Simulation summary

Crystal	Space group	Case	Functional	Remark	Result	measured
intermetallic LiAuGa	P6<sub>3</sub>/mmc, no. 194	-	r²SCAN	-	formation energy from the elements -0.49 eV atom⁻¹	-
BaCa<sub>23</sub>Ti<sub>4</sub>O<sub>32</sub> (barium calcium titanium oxide)	Cmmm, no. 65	-	r²SCANh	-	V/N 14.1 Å³ per atom	-
NaBa<sub>17</sub>Ca<sub>9</sub>O<sub>27</sub> (sodium barium calcium oxide)	Cm, no. 8	-	PBE0	-	formation energy from the elements -2.57 eV atom⁻¹	-
Ir<sub>2</sub>Ge<sub>5</sub> (iridium germanide)	C2/c, no. 15	-	r²SCAN	-	formation energy from the elements -0.15 eV atom⁻¹	-
Sc<sub>3</sub>InS<sub>6</sub> (scandium indium sulfide)	Fdd2, no. 43	-	r²SCAN+rVV10	-	theoretical VBM–CBM gap 1.66 eV	-
monticellite (CaMgSiO4)	Pnma	face: (1 2 1)	a search for surface states (r²SCAN)	may differ on a face or cut of like energy	theoretical total in-gap energy width of surface states 1.96 eV; theoretical band gap narrowing due to occupied surface states 1.47 eV; theoretical extent of unoccupied surface states into the band gap 0.48 eV	-
intermetallic ScMg<sub>2</sub>Rh<sub>3</sub>	P-3m1, no. 164	-	r²SCAN	-	V/N 15.3 Å³ per atom	-
Mg<sub>3</sub>NiO<sub>4</sub> (magnesium nickel oxide)	Pm-3m, no. 221	(100) facet	r²SCAN+U	from the mean of two faces 0.4 eV apart	semilocal EA 1.36 eV; depth of the valence band maximum below the vacuum level in semilocal DFT 5.26 eV	-
AcNbO<sub>4</sub> (actinium niobium oxide)	I4<sub>1</sub>/a, no. 88	-	r²SCAN+rVV10	-	E-modulus 89 GPa	-
IrNb15N20	Cm	-	r²SCAN	-	theoretical VBM–CBM gap 0.00 eV	-
stannite-type Cu<sub>2</sub>HgGeTe<sub>4</sub>	-	-	r²SCAN+rVV10, with faces that a learned potential relaxed and DFT didn't	-	nanoparticle formation energy ΔE<sub>f</sub> at a size of 5 nm, using slab models relaxed only with a machine-learned interatomic potential -0.018 eV atom⁻¹	-
Sr<sub>6</sub>Cu<sub>3</sub>N<sub>5</sub> (strontium copper nitride)	P4<sub>2</sub>mc, no. 105	-	HSE	-	theoretical minimum vertical gap between the valence and conduction bands 1.62 eV	-
Hf5NiSb3	P63/mcm	-	r²SCAN	-	formation energy from the elements -0.58 eV atom⁻¹	-
FeO	C2/c	-	r²SCANh	-	formation energy from the elements -1.46 eV atom⁻¹	FeO (wustite, Fm-3m): formation enthalpy -63.7 kcal/mol (298 K)
Nb<sub>5</sub>Ge<sub>3</sub>C	P6<sub>3</sub>/mcm, no. 193	-	r²SCAN	-	formation energy from the elements -0.61 eV atom⁻¹	-
intermetallic Ta<sub>2</sub>W<sub>3</sub>	I4/mmm, no. 139	-	r²SCAN	-	G-modulus 112 GPa; E-modulus 296 GPa	Ta0.4W0.6 (alloy, Im-3m): Young's modulus 290 GPa (polycrystal, powder metallurgy, read from smoothed curve)
TiW7	Im-3m	interstitial H	r²SCAN	-	binding energy of an extra hydrogen atom to the host lattice -0.25 eV; volume occupied by a single inserted H atom 2.6 Å^3; total magnetic moment of the cell with one extra H atom relative to the pristine cell 0.00 μB	-
CsAg2BiS3	P21/c	(100) surface	r²SCAN+rVV10	-	surface energy γ 0.27 J/m2	-
NaZnSb (sodium zinc antimonide)	P6<sub>3</sub>/mmc, no. 194	-	HSE	-	theoretical minimum vertical gap between the valence and conduction bands 1.49 eV; theoretical band gap in the presence of spin-orbit coupling 1.27 eV	-
BiAlO2	P63/mmc	-	r²SCAN	-	V/N 13.6 Å³ per atom	-
Nb4Al3C6	P63/mmc	-	r²SCAN	-	B<sub>0</sub> 243 GPa	-
C<sub>8</sub>O<sub>4</sub>Se<sub>2</sub>	Pnnm, no. 58	-	evGW0 from r²SCAN	-	E<sub>g</sub>^dir (evGW₀) 3.36 eV	-
monoclinic CoGe	C2/m	-	r²SCAN	-	D<sub>calc</sub> 8.43 g/cm^3; signed distance to the hull of all other phases (positive above) 58 meV atom⁻¹; E<sub>coh</sub> 4.35 eV atom⁻¹; DOS at the Fermi level 0.48 per eV per atom	density 8.24 g/cm³ (Ni3Sn4 type, pycnometric)
intermetallic Mn<sub>2</sub>Co<sub>3</sub>Al (110) surface	Cmmm, no. 65	-	RPBE	-	work function φ 4.13 eV	-
FeGa2(PO4)3	C2	-	r²SCAN+U	-	magnetization M 0.00 μB per atom	-
CuIn<sub>3</sub>As<sub>2</sub>Se<sub>2</sub>	P-4m2, no. 115	-	r²SCAN	-	D<sub>calc</sub> 5.60 g/cm^3; signed distance to the hull of all other phases (positive above) 9 meV atom⁻¹; E<sub>coh</sub> 3.20 eV atom⁻¹; DOS at the Fermi level 0.00 per eV per atom	-
Nd<sub>6</sub>OsTe<sub>2</sub> (neodymium osmium telluride)	P-62m, no. 189	(11-20) facet	r²SCAN	-	surface energy γ 0.71 J/m2	-
SrMg<sub>3</sub>SiN<sub>4</sub>	I4<sub>1</sub>/a, no. 88	-	r²SCAN	-	B<sub>0</sub> 129 GPa	-
calcite-type GaBO<sub>3</sub>	R-3c, no. 167	-	HSE	-	theoretical VBM–CBM gap 6.26 eV	-
PbSb2O6-type SrSb2O6	P-31m	-	HSE	-	electron complexity factor (HSE06) 1; m<sub>e</sub>* (HSE06, lightest direction) 0.37 m_e; m<sub>e</sub>* (HSE06, heaviest direction) 0.56 m_e; assured electron complexity factor (HSE06) 1; assured electron DOS mass m<sub>de</sub> calculated with the HSE06 hybrid functional 0.42 m_e; min[E<sub>CB2</sub>(k) − E<sub>CB1</sub>(k)] for k near the CBM (HSE06, up to 5 eV) 3.06 eV	-
TiMoN<sub>2</sub> (titanium molybdenum nitride)	Pmmn, no. 59	Al as a dilute alloying solute	r²SCAN	-	ΔH<sub>sol</sub>(Al on N site) 7.38 eV; solution energy of Al on the N site at saturation 9.55 eV; ΔV per Al-for-N substitution 12.6 Å^3	-
Sc5O7	C2/m	-	r²SCAN	-	formation energy from the elements -3.69 eV atom⁻¹	-